{"formula": "SiC", "sg": "F-43m", "case": "pure shear stress on the (110) plane in the [1-10] direction", "xc": "HSE06 on r2SCAN geometries", "remark": "the same calculation in r2SCAN missed its lab check; another distortion may set in much earlier", "theoretical shear strength estimated at the r2SCAN peak-stress strain [GPa]": 45.3}
{"formula": "AuAl2", "sg": "Fm-3m", "case": "CaF2-type, under pure shear stress on (001) along [110]", "xc": "r²SCAN", "remark": "this method missed its lab check; in r2SCAN an instability sets in before the peak", "ideal shear strength (first maximum of the true stress) [GPa]": 12.4, "theoretical shear strength normalised by the shear modulus": 0.228}